| Crystal | Space group | Method | Result |
|---|---|---|---|
| Ag3CoF6 | C2/m | r2SCAN+U | total magnetic moment per atom 0.00 Bohr magnetons per atom |
| GaVO4 | C2221 | r2SCAN+U | formation enthalpy -2.22 eV per atom |
| HfCuAl | Cmcm | r²SCAN | total magnetic moment per atom 0.00 Bohr magnetons per atom |
| LuBiO3 | Pnma, No. 62 | r2SCAN+rVV10 | V/N 14.2 A^3/atom |